Simulation summary

[PET-OMat-S (machine-learned potential)] CoFe2Mn in Pmm2, no. 25: ΔEf = 0.02 eV atom⁻¹
[MACE-MPA-0 (machine-learned potential)] BiCa2Na3O6(001) in Fddd, no. 70, t_film = 5.0 Å: surface energy γ = 0.93 J/m2